Relaxed structures from a DFT study of In on Hf's site near the interface of amorphous HfO2 on amorphous InGa3Zn2O8

They can include metastable forms and reference structures, such as a clean host or a free molecule. Learned potentials proposed many of the starting structures, and made any amorphous part.

A periodic cell (Ga30Hf39In11O160Zn20, charge +1), relaxed in r2SCAN:
260
Lattice="11 0 0 0 11 0 0 0 25.96" pbc="T T T"
Ga 0.83 4.815 0.176
O 0.59 1.296 0.389
Ga 1.795 9.305 0.545
O 4.49 5.71 0.712
O 0.606 7.916 0.696
O 4.277 10.962 0.66
O 10.211 5.794 0.909
O 3.455 8.435 0.906
Zn 4.734 1.871 0.995
In 9.702 2.418 1.09
O 7.633 9.933 1.331
Zn 7.239 0.835 1.728
O 1.796 5.469 1.667
O 7.187 5.858 1.65
Zn 7.07 7.948 1.811
In 9.732 9.822 1.843
O 0.974 10.3 1.913
Ga 1.367 1.264 2.131
O 6.188 2.605 2.134
Zn 5.704 4.566 2.054
Ga 4.487 9.754 2.102
O 3.123 2 2.172
Ga 0.469 6.749 2.232
O 9.067 7.783 2.308
O 0.553 3.009 2.379
O 9.294 0.847 2.478
O 8.842 3.685 2.544
Ga 8.871 5.56 2.517
In 3.432 6.748 2.46
Zn 2.621 3.821 2.687
O 5.22 8.057 2.851
O 5.741 0.043 3.008
O 1.66 7.832 3.128
O 4.235 4.895 3.354
O 10.56 5.765 3.529
O 3.298 10.149 3.451
Zn 7.511 2.833 3.635
Zn 4.021 0.988 3.708
Ga 1.46 9.636 3.722
Ga 0.172 4.055 3.887
O 1.153 0.735 4.042
O 10.286 9.639 3.997
O 8.13 6.05 4.247
In 10.07 0.8 4.51
O 1.904 4.274 4.548
In 9.064 7.928 4.479
Ga 6.737 10.643 4.487
Ga 5.45 7.862 4.705
O 7.103 8.873 4.668
O 8.008 0.981 4.938
O 3.472 6.901 4.854
O 10.244 2.964 5.039
O 6.581 3.553 5.103
Ga 3.479 5.045 5.153
O 3.672 1.961 5.267
Ga 7.215 5.178 5.549
O 1.62 9.317 5.582
O 5.892 6.424 5.725
O 5.879 0.242 5.998
In 1.897 1.214 6.014
Ga 2.773 8.035 6.113
Zn 5.057 2.875 6.188
O 4.588 8.695 6.33
O 9.757 7.883 6.437
O 10.823 0.326 6.544
Zn 0.014 9.317 6.676
Ga 7.469 1.113 6.78
Ga 10.46 3.398 6.811
O 4.076 4.521 6.832
Ga 4.758 10.372 7.136
O 1.064 2.632 7.32
O 10.566 5.144 7.299
O 7.971 5.18 7.257
O 3.047 0.011 7.39
Zn 5.697 7.254 7.411
O 6.332 2.329 7.59
O 9.104 2.315 7.578
Ga 9.147 6.609 7.618
O 2.064 7.444 7.702
O 8.342 10.761 7.785
Ga 9.958 0.635 8.215
O 7.445 7.647 8.226
Zn 0.961 5.9 8.267
O 0.411 9.841 8.649
O 5.81 10.395 8.628
In 7.72 3.614 8.697
Ga 4.247 4.686 8.758
O 4.588 6.681 8.878
Ga 7.486 9.42 8.857
Ga 2.218 10.351 8.903
Zn 1.812 2.669 9.011
Zn 5.507 1.561 9.203
O 3.805 2.893 9.157
O 10.245 6.914 9.2
Ga 2.897 7.415 9.427
O 6.042 4.646 9.567
O 2.427 5.481 9.574
O 3.499 9.2 9.561
O 1.978 0.794 9.969
O 9.946 1.033 10.049
Ga 10.755 8.702 10.004
O 7.206 2.09 10.135
O 8.984 9.341 10.122
In 6.368 6.651 10.187
O 8.927 4.168 10.456
O 6.471 8.834 10.489
O 1.392 7.862 10.584
Ga 9.618 5.882 10.681
Ga 4.913 9.901 10.658
O 4.872 0.722 10.786
O 1.226 3.164 10.781
Ga 8.341 0.946 11.021
Zn 0.528 0.461 11.149
In 3.349 2.028 11.201
O 8.202 6.863 11.178
Ga 1.932 4.862 11.366
Zn 7.336 3.517 11.637
O 0.088 5.372 11.639
O 3.593 4.048 11.743
Ga 8.003 8.799 11.683
O 0.126 9.631 11.832
O 5.141 6.69 11.881
In 10.358 3.149 12.001
O 7.761 10.675 12.22
O 4.568 9.381 12.378
O 8.405 2.089 12.534
Ga 1.198 8.085 12.472
Ga 4.814 5.074 12.56
O 0.033 1.298 12.843
O 2.17 6.351 12.82
O 2.878 0.961 12.923
O 6.33 4.176 13.065
Zn 5.736 8.075 13.195
O 1.26 3.711 13.41
O 10.648 7.468 13.37
O 7.641 8.245 13.381
Zn 10.357 10.39 13.443
O 9.653 4.366 13.602
Zn 3.523 10.244 13.62
Hf 0.282 5.568 13.814
O 2.164 8.652 14.047
Hf 7.479 0.811 14.087
Hf 1.628 1.927 14.109
O 4.353 5.282 14.402
Zn 8.962 7.476 14.536
O 5.821 2.045 14.74
Hf 3.206 6.943 14.701
O 8.942 10.654 14.766
O 4.936 7.982 14.977
O 0.504 10.742 15.024
Hf 5.737 4.012 15.114
O 8.56 2.095 15.342
O 6.131 10.636 15.284
O 3.177 2.536 15.445
O 1.684 5.696 15.353
O 3.302 10.651 15.509
In 9.187 4.092 15.616
O 10.092 6.044 15.565
O 0.608 2.057 15.866
O 7.309 4.989 15.908
Hf 9.996 0.847 16.121
Hf 4.641 1.021 16.115
O 7.91 7.928 16.145
Hf 1.602 9.491 16.115
Hf 6.145 8.914 16.424
O 2.691 7.704 16.605
O 10.985 8.172 16.696
O 10.946 4.119 16.956
Hf 0.653 6.257 17.008
Hf 1.954 3.071 17.087
O 5.274 3.944 17.072
O 5.404 7.237 17.581
O 10.053 10.409 17.553
O 5.958 1.233 17.653
Hf 9.11 8.529 17.703
Hf 6.702 5.722 17.826
O 9.555 1.837 17.911
O 3.48 1.855 17.869
O 7.459 9.712 17.941
O 4.905 9.759 17.941
O 2.118 10.175 17.871
O 2.138 4.889 18.018
O 8.342 4.246 18.337
Hf 3.611 8.158 18.454
O 1.065 2.072 18.637
O 8.193 6.869 18.647
Hf 5.26 2.857 18.843
Hf 10.351 3.551 18.838
O 10.751 5.749 18.85
O 1.592 7.596 18.999
Hf 6.335 10.929 19.242
Hf 9.921 0.418 19.314
Hf 2.623 0.558 19.319
O 5.897 4.86 19.411
O 10.063 8.434 19.546
O 3.758 6.545 19.712
O 8.623 4.488 19.771
O 6.885 2.15 19.864
Hf 1.738 5.702 19.912
O 4.588 0.937 20.003
O 3.177 9.496 20.108
O 0.69 10.855 20.123
O 8.254 10.824 20.203
Hf 9.453 6.486 20.329
O 4.104 3.423 20.432
O 0.665 3.981 20.421
O 9.803 2.137 20.504
Hf 0.903 8.825 20.536
O 6.095 9.667 20.941
O 2.33 1.592 21.172
Hf 4.664 5.296 21.155
O 0.347 6.822 21.255
Hf 7.679 3.219 21.373
O 8.135 7.601 21.395
Hf 0.532 2.287 21.569
O 2.601 5.579 21.741
Hf 8.059 9.571 21.846
O 6.572 4.847 21.926
Hf 4.31 9.04 21.873
O 10.247 9.512 21.912
Hf 4.188 2.002 22.017
O 9.109 5.174 22.037
O 5.256 7.146 22.023
O 2.236 8.435 22.145
O 6.231 2.15 22.501
O 4.209 10.947 22.524
O 4.203 3.955 22.901
Hf 7.116 6.605 22.875
O 8.691 2.671 23.043
Hf 1.605 6.74 23.076
O 0.397 0.904 23.235
O 0.48 3.444 23.157
O 7.16 8.632 23.501
O 8.631 10.689 23.511
Hf 10.627 10.129 23.754
Hf 9.612 4.354 23.857
O 0.251 8.17 23.923
O 3.148 1.688 24.026
O 4.253 8.897 24.015
Hf 7.083 2.147 24.436
O 3.092 6.342 24.387
O 8.592 6.33 24.427
O 0.288 5.752 24.475
O 5.793 5.925 24.455
Hf 3.894 10.836 24.567
O 6.038 0.262 24.671
Hf 1.244 2.143 24.679
Hf 4.108 4.446 24.798
O 1.889 10.26 24.949
O 8.005 3.868 25.092
Hf 7.451 9.913 25.167
O 5.384 2.968 25.402
Hf 10.151 7.318 25.368
Hf 4.618 7.425 25.361
O 10.639 3.456 25.508
O 2.301 3.791 25.478
O 9.556 9.34 25.527
Zn 7.219 5.465 25.759
O 8.179 1.207 25.897
O 6.317 8.296 25.949

A periodic cell (Ga30Hf39In11O160Zn20, charge +1), relaxed in r2SCAN:
260
Lattice="11 0 0 0 11 0 0 0 25.96" pbc="T T T"
Ga 0.873 4.826 0.19
O 0.604 1.289 0.383
Ga 1.826 9.312 0.548
O 4.306 10.969 0.645
O 4.521 5.716 0.71
O 0.637 7.926 0.724
O 10.255 5.801 0.923
O 3.483 8.442 0.898
Zn 4.761 1.877 0.981
In 9.708 2.428 1.083
O 7.669 9.936 1.331
Zn 7.261 0.841 1.718
O 1.831 5.478 1.682
O 7.202 5.865 1.667
Zn 7.092 7.954 1.797
In 9.76 9.827 1.844
O 1.002 10.309 1.913
Ga 1.383 1.274 2.125
O 6.209 2.612 2.13
Zn 5.726 4.57 2.066
Ga 4.512 9.763 2.09
O 3.143 2.003 2.159
Ga 0.499 6.753 2.251
O 9.082 7.78 2.312
O 0.572 3.017 2.37
O 9.311 0.858 2.471
O 8.864 3.7 2.544
Ga 8.893 5.577 2.526
In 3.46 6.758 2.453
Zn 2.643 3.821 2.687
O 5.239 8.066 2.845
O 5.763 0.052 2.991
O 1.689 7.845 3.138
O 4.25 4.9 3.354
O 3.325 10.158 3.444
O 10.582 5.773 3.541
Zn 7.534 2.845 3.634
Zn 4.042 0.999 3.697
Ga 1.487 9.653 3.715
Ga 0.181 4.056 3.88
O 1.165 0.748 4.034
O 10.291 9.651 3.993
O 8.152 6.053 4.264
In 10.079 0.808 4.501
O 1.913 4.263 4.546
In 9.065 7.942 4.478
Ga 6.748 10.658 4.479
Ga 5.459 7.88 4.698
O 7.109 8.89 4.67
O 3.476 6.904 4.849
O 8.015 0.995 4.931
O 10.238 2.97 5.027
O 6.592 3.562 5.099
Ga 3.48 5.051 5.143
O 3.683 1.974 5.252
Ga 7.214 5.189 5.553
O 1.621 9.339 5.572
O 5.897 6.442 5.716
O 5.878 0.26 5.982
In 1.898 1.256 5.998
Ga 2.764 8.044 6.09
Zn 5.063 2.889 6.179
O 4.576 8.712 6.312
O 9.742 7.908 6.439
O 10.82 0.349 6.534
Zn 0.01 9.338 6.655
Ga 7.475 1.133 6.771
Ga 10.432 3.411 6.799
O 4.081 4.535 6.819
Ga 4.738 10.395 7.105
O 1.053 2.671 7.295
O 7.939 5.192 7.275
O 10.53 5.163 7.271
O 3.031 0.04 7.379
Zn 5.662 7.266 7.399
O 6.324 2.335 7.586
O 9.093 2.327 7.585
Ga 9.115 6.628 7.606
O 2.025 7.474 7.673
O 8.333 10.777 7.785
Ga 9.959 0.634 8.216
Zn 0.922 5.925 8.228
O 7.412 7.665 8.217
O 0.372 9.883 8.639
O 5.79 10.407 8.6
In 7.691 3.62 8.717
Ga 4.219 4.7 8.741
Ga 7.453 9.437 8.844
O 4.547 6.699 8.865
Ga 2.189 10.384 8.888
Zn 1.765 2.689 8.998
O 3.769 2.905 9.12
Zn 5.514 1.523 9.176
O 10.201 6.934 9.186
Ga 2.85 7.439 9.397
O 2.374 5.512 9.535
O 3.463 9.219 9.536
O 6 4.657 9.551
O 1.956 0.822 9.965
Ga 10.708 8.732 9.986
O 9.94 1.049 10.055
O 7.178 2.087 10.141
O 8.937 9.369 10.123
In 6.345 6.659 10.154
O 8.853 4.184 10.49
O 6.421 8.841 10.479
O 1.347 7.909 10.557
O 1.151 3.202 10.746
Ga 9.566 5.896 10.663
Ga 4.864 9.898 10.655
O 4.845 0.715 10.76
Ga 8.32 0.93 10.995
In 3.367 2.083 11.138
Zn 0.528 0.498 11.175
O 8.165 6.891 11.169
Ga 1.873 4.903 11.32
O 0.045 5.42 11.608
Zn 7.29 3.485 11.715
O 3.529 4.106 11.677
Ga 7.947 8.809 11.683
O 0.081 9.671 11.823
O 5.182 6.649 11.882
In 10.339 3.137 11.984
O 7.688 10.685 12.197
Ga 1.15 8.134 12.449
O 4.474 9.363 12.367
O 8.432 2.062 12.514
Ga 4.814 5.035 12.536
O 2.103 6.412 12.78
O 2.917 1.082 12.885
O 0.082 1.309 12.904
O 6.09 3.874 13.114
Zn 5.681 8.069 13.169
O 1.217 3.767 13.375
O 10.597 7.519 13.362
O 7.585 8.251 13.384
Zn 10.294 10.409 13.439
O 9.594 4.388 13.54
Zn 3.439 10.314 13.56
Hf 0.226 5.613 13.765
O 2.114 8.701 14.032
Hf 7.432 0.831 14.058
Hf 1.695 2.029 14.101
O 4.239 5.308 14.316
Zn 8.948 7.519 14.528
Hf 3.129 6.96 14.647
O 8.843 10.645 14.748
O 5.742 1.874 14.902
O 4.893 7.928 14.952
O 0.304 10.6 15.103
Hf 5.167 3.766 15.206
O 6.128 10.493 15.208
O 8.572 2.067 15.266
O 1.619 5.72 15.3
O 3.193 2.852 15.425
O 3.039 10.875 15.389
In 9.275 4.005 15.548
O 10.05 6.01 15.532
O 6.848 5.11 15.762
O 0.659 1.982 15.856
Hf 9.95 0.826 16.106
Hf 1.55 9.474 16.104
O 7.96 7.896 16.166
Hf 4.717 0.626 16.267
Hf 6.156 8.804 16.341
O 2.614 7.679 16.573
O 7.637 4.346 16.799
O 10.925 8.148 16.762
O 10.922 4.092 16.974
Hf 0.607 6.232 16.976
Hf 1.95 3.015 17.139
O 5.063 3.981 17.185
O 4.715 9.841 17.458
O 5.348 7.31 17.616
O 9.91 10.43 17.583
O 6.031 1.204 17.716
O 3.475 1.754 17.848
Hf 9.053 8.52 17.781
O 9.548 1.935 17.904
Hf 6.572 5.755 17.902
O 2.106 10.107 17.88
O 2.108 4.843 18.005
O 7.318 9.618 18.03
Hf 3.564 8.196 18.404
O 8.15 6.776 18.644
O 1.037 1.939 18.671
Hf 5.259 2.814 18.86
Hf 10.386 3.6 18.924
O 10.787 5.749 18.861
O 1.619 7.615 19.046
Hf 2.684 0.483 19.345
Hf 10.077 0.516 19.281
Hf 6.53 0.043 19.363
O 5.979 4.783 19.477
O 10.027 8.343 19.578
O 3.782 6.493 19.653
O 8.765 4.406 19.788
O 6.966 2.141 19.866
Hf 1.793 5.713 19.9
O 4.67 0.947 20.004
O 3.447 9.509 20.021
O 0.761 10.76 20.132
O 8.429 10.84 20.202
Hf 9.415 6.362 20.342
O 4.117 3.415 20.439
O 0.772 3.956 20.417
O 9.898 2.136 20.556
Hf 0.797 8.755 20.577
O 6.211 9.745 20.988
O 2.386 1.54 21.161
Hf 4.688 5.3 21.179
Hf 7.767 3.312 21.312
O 0.341 6.749 21.286
O 8.142 7.594 21.363
Hf 0.616 2.289 21.6
O 2.645 5.591 21.739
Hf 4.391 9.035 21.848
Hf 8.145 9.559 21.859
Hf 4.245 2.003 22.029
O 6.59 4.849 21.951
O 5.316 7.156 21.992
O 10.294 9.465 21.962
O 2.286 8.422 22.058
O 9.057 5.301 22.188
O 6.261 2.148 22.484
O 4.243 10.941 22.515
O 4.226 3.963 22.904
Hf 7.214 6.587 22.889
O 8.717 2.731 23.017
Hf 1.646 6.749 23.071
O 0.446 0.912 23.247
O 0.521 3.459 23.176
O 7.259 8.624 23.512
O 8.697 10.706 23.52
Hf 10.692 10.138 23.797
Hf 9.639 4.359 23.907
O 0.327 8.181 23.949
O 3.183 1.686 24.026
O 4.282 8.888 23.996
Hf 7.111 2.149 24.398
O 3.126 6.341 24.384
O 0.329 5.761 24.486
O 5.829 5.93 24.454
O 8.61 6.348 24.522
O 6.072 0.258 24.648
Hf 3.93 10.828 24.551
Hf 1.285 2.154 24.697
Hf 4.147 4.453 24.802
O 1.912 10.262 24.946
O 8.046 3.849 25.128
Hf 7.5 9.932 25.166
O 5.422 2.967 25.385
Hf 10.202 7.321 25.383
Hf 4.658 7.429 25.351
O 10.685 3.465 25.531
O 2.344 3.794 25.497
O 9.615 9.356 25.541
Zn 7.236 5.451 25.779
O 8.198 1.197 25.881
O 6.336 8.326 25.944

A periodic cell (Ga30Hf39In11O160Zn20, charge -1), relaxed in r2SCAN:
260
Lattice="11 0 0 0 11 0 0 0 25.96" pbc="T T T"
O 6.273 8.373 0.005
Ga 0.873 4.833 0.17
O 0.643 1.331 0.378
Ga 1.808 9.353 0.544
O 4.514 5.734 0.736
O 4.288 10.98 0.663
O 0.497 8.077 0.834
O 10.275 5.826 0.938
O 3.439 8.445 0.905
Zn 4.773 1.882 0.976
In 9.75 2.427 1.092
O 7.693 9.951 1.308
Zn 7.287 0.841 1.704
O 1.831 5.504 1.66
O 7.183 5.847 1.695
Zn 7.077 7.959 1.774
In 9.787 9.797 1.811
O 1.052 10.366 1.936
Ga 1.411 1.289 2.127
O 6.219 2.613 2.132
Zn 5.703 4.567 2.054
Ga 4.505 9.765 2.088
O 3.165 2.023 2.179
Ga 0.507 6.765 2.257
O 9.019 7.768 2.336
O 0.595 3.028 2.389
O 9.344 0.846 2.47
Ga 8.894 5.601 2.523
In 3.468 6.759 2.452
O 8.9 3.712 2.551
Zn 2.629 3.839 2.692
O 5.235 8.072 2.85
O 5.775 0.052 2.99
O 1.707 7.843 3.156
O 4.242 4.893 3.369
O 3.349 10.151 3.476
Zn 7.544 2.865 3.615
O 10.591 5.79 3.551
Zn 4.05 1 3.706
Ga 1.502 9.657 3.723
Ga 0.166 4.064 3.894
O 10.315 9.627 3.969
O 1.179 0.755 4.064
O 8.176 6.034 4.287
In 10.089 0.786 4.503
In 9.061 7.94 4.485
Ga 6.742 10.647 4.482
O 1.903 4.278 4.558
Ga 5.449 7.875 4.705
O 7.102 8.879 4.69
O 8.026 0.961 4.946
O 3.484 6.902 4.863
O 10.24 2.962 5.04
O 6.597 3.547 5.094
Ga 3.477 5.048 5.156
O 3.682 1.943 5.281
Ga 7.218 5.174 5.554
O 1.634 9.342 5.589
O 5.897 6.426 5.708
O 5.875 0.23 5.997
In 1.901 1.212 6.036
Ga 2.764 8.033 6.107
Zn 5.065 2.878 6.177
O 4.576 8.698 6.334
O 9.757 7.887 6.441
O 10.817 0.321 6.549
Zn 0.029 9.311 6.689
Ga 7.482 1.09 6.785
Ga 10.442 3.381 6.818
O 4.08 4.517 6.826
Ga 4.734 10.376 7.138
O 1.054 2.633 7.328
O 10.541 5.134 7.299
O 7.947 5.171 7.273
O 3.03 0.03 7.447
Zn 5.673 7.237 7.398
O 6.328 2.312 7.574
O 9.101 2.29 7.595
Ga 9.128 6.608 7.613
O 2.029 7.439 7.677
O 8.344 10.734 7.788
Ga 9.965 0.59 8.25
O 7.42 7.636 8.209
Zn 0.926 5.892 8.285
O 5.808 10.387 8.614
In 7.695 3.589 8.697
O 0.374 9.859 8.659
Ga 4.174 4.657 8.764
O 4.552 6.667 8.851
Ga 7.46 9.401 8.856
Ga 2.182 10.381 8.969
Zn 1.707 2.661 9.061
O 3.734 2.853 9.122
Zn 5.484 1.533 9.169
O 10.209 6.923 9.195
Ga 2.871 7.412 9.399
O 5.982 4.609 9.548
O 3.484 9.203 9.545
O 2.387 5.482 9.568
Ga 10.722 8.733 10.044
O 1.874 0.782 10.078
O 9.927 0.982 10.086
O 7.193 2.019 10.104
O 8.925 9.321 10.135
In 6.314 6.617 10.162
O 8.871 4.157 10.443
O 1.391 7.891 10.533
O 6.419 8.796 10.478
Ga 9.558 5.873 10.646
O 4.823 0.705 10.738
Ga 4.887 9.885 10.662
O 1.09 3.239 10.76
Ga 8.315 0.86 11.027
In 3.325 2.021 11.17
O 8.136 6.837 11.16
Zn 0.436 0.415 11.358
Ga 1.84 4.875 11.426
Zn 7.253 3.411 11.604
O 3.529 4.053 11.65
O 10.996 5.469 11.666
Ga 7.941 8.74 11.698
O 5.084 6.714 11.846
O 0.049 9.574 11.841
In 10.272 3.16 12.022
O 7.652 10.602 12.212
Ga 1.255 8.092 12.425
O 4.533 9.429 12.395
O 8.367 2.027 12.504
Ga 4.727 5.087 12.485
O 2.157 6.396 12.763
O 0.107 1.457 12.921
O 2.94 1.075 12.972
O 6.199 4.115 12.95
Zn 5.675 8.095 13.184
O 1.29 3.908 13.361
O 10.679 7.592 13.415
O 7.614 8.117 13.411
O 9.596 4.355 13.639
Zn 3.478 10.3 13.648
Hf 0.169 5.654 13.834
Zn 10.168 9.451 13.801
O 2.207 8.673 14.012
Hf 7.44 0.727 14.086
Hf 1.677 2.13 14.066
O 4.245 5.263 14.313
O 5.815 2.031 14.709
Zn 8.289 6.812 14.672
Hf 3.186 6.963 14.683
O 8.835 10.507 14.781
Hf 5.639 4.02 15.026
O 4.952 7.937 14.97
O 0.355 10.468 15.022
O 8.565 1.988 15.26
O 1.614 5.791 15.306
O 6.051 10.601 15.267
O 3.202 2.64 15.496
O 7.189 5.215 15.459
O 3.221 10.707 15.534
O 10.001 5.974 15.571
In 9.072 3.999 15.683
O 0.671 1.916 15.803
Hf 10.005 0.742 16.017
Hf 4.634 1.032 16.1
Hf 1.599 9.446 16.168
O 7.832 7.776 16.288
Hf 6.126 8.88 16.474
O 2.746 7.716 16.59
O 10.989 8.079 16.751
O 0.018 4.043 16.967
O 5.45 3.955 17.02
Hf 0.611 6.152 17.023
Hf 1.883 2.975 17.169
O 10.09 10.355 17.511
O 5.978 1.217 17.61
O 5.421 7.207 17.584
O 8.405 4.279 17.65
Hf 9.14 8.476 17.739
O 9.586 1.803 17.818
Hf 6.857 5.675 17.76
O 3.529 1.853 17.888
O 7.486 9.708 17.898
O 2.132 10.101 17.923
O 2.179 4.849 17.985
O 4.92 9.742 17.954
Hf 3.664 8.091 18.449
O 1.091 1.802 18.633
O 8.225 6.844 18.726
Hf 5.314 2.862 18.788
Hf 10.014 3.638 18.789
O 10.731 5.747 18.864
O 1.652 7.534 19.011
Hf 10.072 0.429 19.227
Hf 6.416 10.942 19.213
Hf 2.684 0.5 19.328
O 6.057 4.809 19.386
O 10.119 8.424 19.552
O 3.821 6.459 19.68
O 6.938 2.11 19.79
Hf 1.771 5.629 19.894
O 4.649 0.939 20.005
O 3.26 9.435 20.115
O 8.365 10.808 20.121
O 8.841 4.515 20.21
O 0.761 10.794 20.194
O 0.711 3.918 20.305
O 9.826 2.102 20.429
O 4.195 3.436 20.408
Hf 9.456 6.474 20.427
Hf 0.949 8.775 20.515
O 6.143 9.729 20.922
Hf 4.75 5.314 21.14
O 2.374 1.597 21.153
Hf 7.664 3.24 21.275
O 0.398 6.778 21.263
O 8.069 7.67 21.334
Hf 0.557 2.301 21.47
O 2.653 5.567 21.729
Hf 8.099 9.617 21.797
Hf 4.374 9.035 21.861
O 10.261 9.455 21.936
Hf 4.233 1.996 21.974
O 6.649 4.883 21.955
O 5.296 7.164 22.011
O 2.283 8.421 22.148
O 6.247 2.126 22.498
O 9.128 5.669 22.465
O 4.246 10.952 22.524
O 8.726 2.767 22.941
O 4.251 3.954 22.881
Hf 7.23 6.655 22.932
O 0.484 3.453 23.103
Hf 1.633 6.741 23.05
O 0.422 0.92 23.215
O 7.162 8.704 23.473
O 8.658 10.747 23.487
Hf 10.656 10.144 23.732
Hf 9.678 4.342 23.846
O 3.181 1.704 24.025
O 0.336 8.195 23.966
O 4.265 8.91 24.017
Hf 7.115 2.191 24.395
O 3.101 6.337 24.395
O 0.309 5.775 24.498
O 5.788 5.943 24.461
Hf 1.275 2.151 24.641
Hf 3.932 10.853 24.553
O 6.078 0.302 24.698
O 8.457 6.627 24.726
Hf 4.143 4.459 24.757
O 8.027 3.943 25.019
O 1.924 10.297 24.951
Hf 7.489 9.926 25.131
Hf 4.623 7.436 25.348
O 5.43 2.995 25.397
Hf 10.192 7.344 25.381
O 10.678 3.481 25.517
O 2.331 3.808 25.457
O 9.596 9.408 25.5
Zn 7.215 5.49 25.792
O 8.219 1.298 25.893
